First-principles data

Within PBEsol, IrPtNiSi3 in R3m is found to have a frequency of the lowest Γ-point optical mode (negative values denote imaginary frequencies) of 82.04 1/cm.
Within HSE06, ordered Sn0.25Ge1.75C in P3m1 is found to have a volume of 15.9 Å^3/atom.